{"formula": "Mo3VS6Se2", "sg": "Cm, monoclinic", "case": "neutral vanadium on the Mo site (next to 6 S), relative to the pure elements, supercell of 24 atoms", "xc": "HSE06+D3(BJ)", "remark": "doubtful: it includes the strain energy of another functional's geometry", "defect formation enthalpy ΔHf [eV]": -0.45}
{"formula": "SnGe5", "sg": "Cm, monoclinic", "case": "point defect Sn(Ge)⁰ (site 10 of 10), 36-atom supercell", "xc": "DFT (PBEsol)", "calculated energy gap between occupied and unoccupied states [eV]": 0.000}
{"formula": "MgSc3Zn", "case": "(010) thin film, ~10 Å slab cut parallel to {001} of the tetragonal parent structure, with Lu occupying the outermost Sc sites", "xc": "HSE06 hybrid DFT", "E_vac − EF [eV]": 3.33}
{"formula": "wurtzite-derived Mg2SbN3", "sg": "Cmc21", "xc": "PBEsol+D3(BJ)", "remark": "doubtful: it includes the strain energy of another functional's geometry", "E_form [eV per atom]": -0.56}